Computed values

compound; symmetry; case; functional; result
GaMgCr8; P-1, no. 2; -; WC; theoretical band gap 0.0 eV
Ga4PAs2Sb; I-4, no. 82; -1% [110] uniaxial strain; SevenNet-0 (machine-learned potential); mean atomic volume 24 Å^3/atom
CaGeTe2; R-3m; at 4 GPa; r2SCAN; "frequency of the lowest Γ-point optical mode (negative values denote imaginary frequencies) 75.70 cm⁻¹; ⟨ε∞⟩ 12.56; direction-averaged n(0) 3.545"
Al2Ga3AsN2P2; Cm, no. 8; -; HISS+SOC; theoretical band gap 0.6 eV
Mg4PbSeTe4; I4/mmm, no. 139; under 2 GPa pressure; PBEsol; mean atomic volume 25 Å^3/atom
Al2GaAsN2; P3m1, no. 156; -; HSE06; theoretical band gap 0.0 eV
Ga2WV3C2; P3m1, no. 156; -; r2SCAN; "density ρ 8.552 g/cm^3; mean nearest-neighbour distance 2.194 angstrom; lattice parameter a 2.952 angstrom; cell parameter along the c axis 12.87 angstrom; mean Ga-site bond distance (CN = 12) 2.827 angstrom"
CdZn3Hg2S5Se; Cm; +2.4% biaxial strain in the (001) plane; LDA; "strain-induced change in total energy 9.305 meV atom⁻¹; average in-plane stress (tensile positive) 2.809 GPa"
Ni2RhMgC; P4/mmm, no. 123; -; PBEsol; "mean density of states in a window of roughly ±0.2 eV centred on EF 0.664 states/eV per atom; isotropic shear modulus μ (Hill approximation) 83.15 GPa; modulus of elasticity (Hill average) 219.5 GPa; C11 329.5 GPa; C12 136.8 GPa; C13 117.6 GPa"
AgPd; Fd-3m, no. 227; -; BEEF-vdW; theoretical band gap 0.0 eV
AlCuBe2Te4; I-42m, no. 121; -; r2SCAN; "frequency of the lowest Γ-point optical mode (negative values denote imaginary frequencies) 79.72 cm⁻¹; ⟨ε∞⟩ 7.648; direction-averaged n(0) 2.766; optical birefringence (extraordinary minus ordinary) 0.006"
GaAl3P2As2; Cmm2; -; HSE06; highest Γ-point phonon frequency of the simulation cell 425.4 cm⁻¹